{"formula": "gaseous Si(nBu)F3", "case": "name: butyltrifluorosilane", "xc": "binary-encounter-Bethe (BEB) theory on Hartree-Fock orbitals with an ωB97M-V threshold", "remark": "this method missed its lab check", "peak total electron-impact ionization cross section [Å²]": 14.6}
{"formula": "gaseous AsH(tBu)", "case": "name: (tert-butyl)hydridoarsenic", "xc": "binary-encounter-Bethe (BEB) theory on G0W0 levels//ωB97X-D3(BJ)", "remark": "this method missed its lab check", "peak total electron-impact ionization cross section [Å²]": 16.5}
{"formula": "gaseous SiCl2", "case": "name: silicon dichloride", "xc": "binary-encounter-Bethe (BEB) theory on G0W0 levels//ωB97X-D3(BJ)", "remark": "this method missed its lab check", "peak total electron-impact ionization cross section [Å²]": 10.2}
{"formula": "gaseous IrO2", "case": "name: iridium dioxide", "xc": "binary-encounter-Bethe (BEB) theory on G0W0 levels//ωB97X-D3(BJ)", "remark": "not checked against measurements", "peak total electron-impact ionization cross section [Å²]": 8.47, "electron energy at the peak of the ionization cross section [eV]": 88}